{"formula": "amorphous multicomponent oxide with In, Ga and Zn cations in a mole ratio of 10:1:1", "case": "In atom (bonded to 6 O at 2.11 to 2.52 Å), defect-free quenched configuration #5", "xc": "HSE06 on r2SCAN geometries", "remark": "such values missed their lab check, which had only other elements; a learned potential made the glass", "indium-115 quadrupolar coupling C_Q [MHz]": 204}
{"formula": "non-crystalline In-Ga oxide of metal composition In:Ga = 1:1", "case": "In atom (bonded to 5 O; 3.84 Å from the defect) at interstitial H (charge -1; as a hydroxyl; nearest metals Ga at 2.4 Å, Ga at 2.6 Å, Ga at 2.6 Å, In at 2.7 Å and In at 3.4 Å)", "xc": "HSE06 on r2SCAN geometries", "remark": "such values missed their lab check, which had only other elements; a learned potential made the glass; metals trap two of the electrons, and in HSE06 such forms are almost never as stable as charge +1; the sign means little, as η is near 1", "indium-115 quadrupolar coupling C_Q [MHz]": -303}
{"formula": "amorphous multicomponent oxide with In, Ga and Zn cations in a mole ratio of 2:3:1", "case": "In atom (bonded to 5 O; 3.75 Å from the defect) at interstitial H (charge +1; as a hydroxyl; nearest metals Ga at 2.4 Å, Ga at 2.5 Å, In at 2.7 Å, Ga at 2.9 Å and Ga at 3.0 Å)", "xc": "LAK on r2SCAN geometries", "remark": "such values missed their lab check, which had only other elements; a learned potential made the glass", "indium-115 quadrupolar coupling C_Q [MHz]": -192}
{"formula": "In2O3 (amorphous)", "case": "In atom (bonded to 5 O; 2.77 Å from the defect) at an O vacancy holding two H (charge +2; as one H on metal and a hydroxyl; the missing O was bonded to 4 In; nearest metals In at 2.1 Å, In at 2.1 Å, In at 2.4 Å, In at 2.6 Å and In at 3.5 Å)", "xc": "HSE06 on r2SCAN geometries", "remark": "such values missed their lab check, which had only other elements; a learned potential made the glass", "indium-115 quadrupolar coupling C_Q [MHz]": -183}
{"formula": "amorphous In-Ga oxide (In:Ga = 3:1)", "case": "In atom (bonded to 5 O at 2.07 to 2.13 Å), defect-free, quenched sample 6", "xc": "HSE06 on r2SCAN geometries", "remark": "such values missed their lab check, which had only other elements; a learned potential made the glass", "indium-115 quadrupolar coupling C_Q [MHz]": 245}
{"formula": "non-crystalline In-Zn oxide of metal composition In:Zn = 2:1", "case": "In atom (bonded to 4 O at 2.00 to 2.14 Å), defect-free quenched configuration #7", "xc": "r²SCAN", "remark": "such values missed their lab check, which had only other elements; a learned potential made the glass", "indium-115 quadrupolar coupling C_Q [MHz]": -352, "EFG tensor asymmetry": 0.50}
{"formula": "amorphous In-Ga oxide (In:Ga = 2:1)", "case": "In atom (bonded to 5 O; to 6 O without the defect; 3.12 Å from the defect) at two interstitial H from a split H2 (charge 0; as one H on metal and a hydroxyl; the metals nearest to either H are In at 1.7 Å, Ga at 2.5 Å, In at 2.7 Å, In at 2.8 Å and In at 3.0 Å)", "xc": "HSE06 on r2SCAN geometries", "remark": "such values missed their lab check, which had only other elements; a learned potential made the glass", "indium-115 quadrupolar coupling C_Q [MHz]": 248}
{"formula": "amorphous In-Ga-Zn oxide (In:Ga:Zn = 2:1:2)", "case": "In atom (bonded to 5 O; 2.57 Å from the defect) at an O vacancy holding two H (charge +2; as one H on metal and a hydroxyl; the missing O was bonded to 3 In and 1 Zn; nearest metals Zn at 1.9 Å, In at 2.1 Å, In at 2.2 Å, Ga at 3.7 Å and In at 3.8 Å)", "xc": "HSE06 on r2SCAN geometries", "remark": "such values missed their lab check, which had only other elements; a learned potential made the glass", "indium-115 quadrupolar coupling C_Q [MHz]": -205}
{"formula": "amorphous multicomponent oxide with In, Ga and Zn cations in a mole ratio of 3:2:1", "case": "In atom (bonded to 7 O; 3.96 Å from the defect) at interstitial H (charge +1; as a hydroxyl; nearest metals In at 2.3 Å, In at 2.5 Å, In at 2.6 Å, Zn at 2.7 Å and In at 2.8 Å)", "xc": "LAK on r2SCAN geometries", "remark": "such values missed their lab check, which had only other elements; a learned potential made the glass", "indium-115 quadrupolar coupling C_Q [MHz]": 158}
{"formula": "amorphous multicomponent oxide with In, Ga and Zn cations in a mole ratio of 1:4:1", "case": "In atom (with a share of the trapped electrons; neighbours O at 2.10, 2.14, 2.25, 2.34 and 2.59 Å; nearest metal Ga at 2.91 Å; 1.86 Å from the defect) at an O vacancy with one H 2.6 Å away (charge -1; as H on metal; the missing O was bonded to 1 In and 2 Ga; the metals nearest to the vacant site are Ga at 1.4 Å, In at 1.9 Å, Ga at 2.1 Å, Zn at 3.1 Å and Ga at 3.4 Å)", "xc": "r²SCAN", "remark": "such values missed their lab check, which had only other elements; a learned potential made the glass; metals trap two of the electrons, and in HSE06 such forms are almost never as stable as charge +1", "indium-115 quadrupolar coupling C_Q [MHz]": -182, "EFG tensor asymmetry": 0.54}
{"formula": "amorphous multicomponent oxide with In, Ga and Zn cations in a mole ratio of 2:1:3", "case": "In atom (bonded to 6 O at 2.13 to 2.41 Å), defect-free quenched configuration #6", "xc": "r²SCAN", "remark": "such values missed their lab check, which had only other elements; a learned potential made the glass", "indium-115 quadrupolar coupling C_Q [MHz]": 208, "EFG tensor asymmetry": 0.62}
{"formula": "non-crystalline In-Zn oxide of metal composition In:Zn = 5:1", "case": "In atom (bonded to 5 O at 2.07 to 2.45 Å), defect-free quenched configuration #3", "xc": "r²SCAN", "remark": "such values missed their lab check, which had only other elements; a learned potential made the glass", "indium-115 quadrupolar coupling C_Q [MHz]": -218, "EFG tensor asymmetry": 0.85}
{"formula": "amorphous multicomponent oxide with In, Ga and Zn cations in a mole ratio of 3:1:1", "case": "In atom (bonded to 5 O; 3.99 Å from the defect) at an O vacancy holding one H (charge -1; as H on metal; the missing O was bonded to 2 In and 2 Zn; nearest metals Zn at 1.7 Å, In at 1.9 Å, Zn at 2.2 Å, In at 2.4 Å and Zn at 3.3 Å)", "xc": "LAK on r2SCAN geometries", "remark": "such values missed their lab check, which had only other elements; a learned potential made the glass; it may ionize in a larger cell; metals trap two of the electrons, and in HSE06 such forms are almost never as stable as charge +1", "indium-115 quadrupolar coupling C_Q [MHz]": 185}
{"formula": "non-crystalline In-Ga oxide of metal composition In:Ga = 1:2", "case": "In atom (bonded to 6 O; 4.00 Å from the defect) at an O vacancy (charge 0; the missing O was bonded to 3 In and 1 Ga; nearest metals In at 1.7 Å, Ga at 2.1 Å, In at 2.3 Å, In at 2.4 Å and Ga at 3.0 Å)", "xc": "HSE06 on r2SCAN geometries", "remark": "such values missed their lab check, which had only other elements; a learned potential made the glass", "indium-115 quadrupolar coupling C_Q [MHz]": -355}
{"formula": "amorphous multicomponent oxide with In, Ga and Zn cations in a mole ratio of 4:1:1", "case": "In atom (bonded to 5 O; 3.11 Å from the defect) at an O vacancy (charge 0; the missing O was bonded to 3 In; nearest metals In at 1.7 Å, In at 2.1 Å, In at 2.5 Å, In at 3.1 Å and In at 3.1 Å)", "xc": "LAK on r2SCAN geometries", "remark": "such values missed their lab check, which had only other elements; a learned potential made the glass; it may ionize in a larger cell", "indium-115 quadrupolar coupling C_Q [MHz]": 298}
{"formula": "amorphous multicomponent oxide with In, Ga and Zn cations in a mole ratio of 5:1:6", "case": "In atom (bonded to 4 O and 1 H; to 5 O without the defect; 2.00 Å from the defect) at an O vacancy holding one H (charge +1; as H on metal; the missing O was bonded to 3 In and 1 Zn; nearest metals Zn at 2.0 Å, In at 2.3 Å, In at 2.4 Å, In at 2.8 Å and In at 2.8 Å)", "xc": "LAK on r2SCAN geometries", "remark": "such values missed their lab check, which had only other elements; a learned potential made the glass; the sign means little, as η is near 1", "indium-115 quadrupolar coupling C_Q [MHz]": 145}
{"formula": "amorphous In-Zn oxide (In:Zn = 1:1)", "case": "In atom (bonded to 5 O; 3.03 Å from the defect) at interstitial H (charge -1; as a hydroxyl; nearest metals Zn at 2.5 Å, Zn at 2.7 Å, In at 2.8 Å, In at 2.8 Å and In at 3.0 Å)", "xc": "HSE06 on r2SCAN geometries", "remark": "such values missed their lab check, which had only other elements; a learned potential made the glass; it may ionize in a larger cell; metals trap two of the electrons, and in HSE06 such forms are almost never as stable as charge +1; the sign means little, as η is near 1", "indium-115 quadrupolar coupling C_Q [MHz]": -173}
{"formula": "InGaZnO4 (amorphous)", "case": "In atom (with a share of the trapped electrons; neighbours O at 2.23, 2.23, 2.25 and 2.41 Å; nearest metal In at 2.98 Å; 1.84 Å from the defect) at an O vacancy holding one H (charge -1; as H on metal; the missing O was bonded to 3 In; nearest metals In at 1.7 Å, In at 1.8 Å, In at 2.2 Å, Zn at 3.1 Å and In at 3.2 Å)", "xc": "HSE06 on r2SCAN geometries", "remark": "such values missed their lab check, which had only other elements; a learned potential made the glass; it may ionize in a larger cell; metals trap two of the electrons, and in HSE06 such forms are almost never as stable as charge +1; the sign means little, as η is near 1", "indium-115 quadrupolar coupling C_Q [MHz]": -137, "EFG tensor asymmetry": 0.87}
{"formula": "non-crystalline In-Zn oxide of metal composition In:Zn = 1:3", "case": "In atom (bonded to 5 O; 2.85 Å from the defect) at interstitial H (charge -1; as a hydroxyl; nearest metals Zn at 2.5 Å, Zn at 2.6 Å, Zn at 2.7 Å, Zn at 2.7 Å and Zn at 2.8 Å)", "xc": "HSE06 on r2SCAN geometries", "remark": "such values missed their lab check, which had only other elements; a learned potential made the glass; it may ionize in a larger cell; metals trap two of the electrons, and in HSE06 such forms are almost never as stable as charge +1; includes a lasting rearrangement of the glass", "indium-115 quadrupolar coupling C_Q [MHz]": 160}
{"formula": "amorphous multicomponent oxide with In, Ga and Zn cations in a mole ratio of 5:1:3", "case": "In atom (neighbours O at 2.06, 2.09, 2.15 and 2.19 Å; H at 1.84 Å; nearest metal Zn at 3.15 Å; 1.84 Å from the defect) at an O vacancy holding two H (charge 0; as two H on metals; the missing O was bonded to 2 In and 2 Zn; nearest metals In at 2.1 Å, Zn at 2.3 Å, In at 2.4 Å, Zn at 2.6 Å and Zn at 3.7 Å)", "xc": "LAK on r2SCAN geometries", "remark": "such values missed their lab check, which had only other elements; a learned potential made the glass", "indium-115 quadrupolar coupling C_Q [MHz]": -211, "EFG tensor asymmetry": 0.61}
{"formula": "amorphous In-Zn oxide (In:Zn = 1:5)", "case": "In atom (bonded to 5 O; 3.85 Å from the defect) at an O vacancy holding one H (charge -1; as H on metal; the missing O was bonded to 1 In and 3 Zn; nearest metals Zn at 1.9 Å, Zn at 2.0 Å, Zn at 2.1 Å, In at 2.6 Å and Zn at 3.1 Å)", "xc": "LAK on r2SCAN geometries", "remark": "such values missed their lab check, which had only other elements; a learned potential made the glass; metals trap two of the electrons, and in HSE06 such forms are almost never as stable as charge +1", "indium-115 quadrupolar coupling C_Q [MHz]": -41}
{"formula": "amorphous In-Zn oxide (In:Zn = 1:2)", "case": "In atom (bonded to 6 O; to 7 O without the defect; 2.45 Å from the defect) at interstitial H (charge +1; as a hydroxyl; nearest metals Zn at 2.3 Å, Zn at 2.4 Å, In at 2.5 Å, Zn at 2.5 Å and Zn at 2.6 Å)", "xc": "LAK on r2SCAN geometries", "remark": "such values missed their lab check, which had only other elements; a learned potential made the glass", "indium-115 quadrupolar coupling C_Q [MHz]": -140}